formula	space group	system	theory	remark	result
Ba3PbTa2O9	P-3m1	-	DFT-LDA	-	calculated band gap Eg 2.5 eV
monoclinic Ta4Co7Ag	C2/m, No. 12	-	PET-OMat-S (machine-learned potential)	-	softest optical mode frequency at q = 0 (negative if unstable) -69.20 1/cm
tetragonal FeCo3PtNi3	P-4m2, No. 115	-	EAM (force field)	without LO-TO splitting	top zone-centre optical mode 306 1/cm
Li4GeSiTe6	Cm	-	r²SCAN+rVV10	doubtful: it includes the strain energy of another functional's geometry	E_form -0.6 eV/atom
tetragonal LaPbAlTiO6	P42/mmc, No. 131	-	r2SCAN meta-GGA	-	E_form -3.1 eV/atom
Pt2SSe2Te	Pm	-1.2% biaxial strain in the (100) plane	PBE+D3(BJ)	-	V/N 20 Å³ per atom
PbRu2SnO6	P4/mmm	-	DFT-LDA	doubtful: the cell isn't fully relaxed	density of states at the Fermi level 0.944 states/eV per atom; spin polarization P close to the Fermi level 3.33 %; highest spin moment of any atom 0.376 Bohr magnetons
tetragonal Ba2CeSnO6	P4/mmm, No. 123	-	DFT (PBEsol)	doubtful	hole effective mass mh* harmonically averaged over directions 0.891 m_0
V2Se8I	I422	-0.75% uniaxial strain along [110]	DFT (PBE)	-	lattice parameter a 9.751 Å; unit-cell edge length c 12.54 Å; mass per unit volume 4.792 g/cm^3; nearest-neighbor distance averaged over all atoms 2.483 Å; shortest Se–X distance (X in the first shell) 2.361 Å; maximum distance from Se to its first-shell neighbors 2.639 Å
trigonal PbGe3	P3m1, No. 156	keeping the SnGe3 lattice	r²SCAN+SOC	-	calculated band gap Eg 0.0 eV
tetragonal titanium aluminide	P4/nmm, No. 129	+2% [110] uniaxial strain	r2SCAN meta-GGA	-	mean density of states in a window of roughly ±0.2 eV centred on EF 0.877 states/eV per atom; uniaxial stress (+ tensile, − compressive) 1.256 GPa
orthorhombic LaTiNO2	Pmma, No. 51	15 GPa	rSCAN	-	calculated minimum vertical band gap 1.070 eV